compound & functional & calculated band gap [eV] & experiment \\
\hline
cubic perovskite strontium tin oxide & AM05 & 1.29 & SrSnO3 (Pnma): band gap = 3.93 eV \\